Within SevenNet-l3i5 (machine-learned potential), monoclinic hafnium tin oxide HfSnO4 (#11) (ordering with P21/m symmetry, 60% of pairs unlike) is found to have an energy relative to the P21/m order with 40% unlike pairs of 10.98 meV/atom.